tetragonal Ga3 Mn1 Y1 (space group P4/mmm); GGA-PBE; volume: 18.0 Å^3/atom
monoclinic ordered Sc0.8Al0.2N (space group C2/m); GGA-PBE; volume: 11.0 Å^3/atom